Computed values

* Cu1 Ni1 Zr2(10-1) slab (P2$_{1}$/m), no spin: r²SCAN surface energy γ 1.59 J/m2
* L21 Ni$_{2}$TaAl(110) slab, no spin: r²SCAN surface energy γ 2.20 J/m2
* Ge1 Hg1 Se1(001) slab (P2$_{1}$/m): r2SCAN+rVV10 surface energy γ 0.33 J/m2
* Er5HgTl3 (P63/mcm), (11-21) surface: r²SCAN surface energy γ 1.18 J/m2